Sr2Ta2O7 [Fd-3m] by r2SCAN meta-GGA -> electron DOS mass mde 1.3 m0, 300 K effective density of conduction-band states NC 3.8e+19 cm⁻³, energy separation between the two lowest conduction bands 0.00 eV, valence-band hole effective mass 2.0 m0, mh* (DOS) 3.9 m0, effective density of states in the valence band at 300 K 2e+20 cm⁻³
BaHf4N6 [Cmcm] by r²SCAN shifted to the HSE06 gap -> static refractive index n(0) 2.84, ε∞ 8.07, 589 nm refractive index 3.08, Δn(λ → ∞) 0.177, refractive-index anisotropy at 589 nm 0.265, absorption threshold for vertical transitions at α = 1 μm⁻¹ 1.43 eV
Ag3(SO4)F [P-43m] by r²SCAN shifted to the HSE06 gap -> static refractive index n(0) 1.80, ε∞ 3.23, 589 nm refractive index 1.83, νd 38, absorption threshold for vertical transitions at α = 1 μm⁻¹ 3.85 eV, calculated excess of the optical onset over the energy gap 1.26 eV
TiVP2 [P-3m1] by r2SCAN meta-GGA -> CIELAB lightness 74, a* value -1, CIELAB yellow-blue coordinate b* 4, C*ab 4